DFT results

With PBEsol+DMFT at 600 K with a fixed double counting, we obtain for Cr2GeB in P63/mmc (double counting: fixed, bands: pbesol, kelvin: 600) a magnetic-ion character at the poorer band edge in DMFT, set to 0 if gapless or if a wide band determines the gap of 0.00 %. With r2SCAN, we obtain for Pt5Co4Sb in P4/m a density of 15.41 g/cc, an E_hull (compound itself excluded from the hull) of 73 meV/atom, a cohesive energy (E_coh) of 5.11 eV atom⁻¹ and a total DOS at the Fermi energy of 0.55 per eV per atom. Calculations on GaCoBaN2 in I4/mmm with r2SCAN yield a density of 5.65 g/cc, an E_hull (compound itself excluded from the hull) of 62 meV/atom, a cohesive energy (E_coh) of 4.37 eV atom⁻¹ and a total DOS at the Fermi energy of 0.31 per eV per atom. Calculations on CaB2O4 in Pbcn with DD-r²SCANH yield an E_g^dir − E_g (DD-r2SCANH) of 0.11 eV.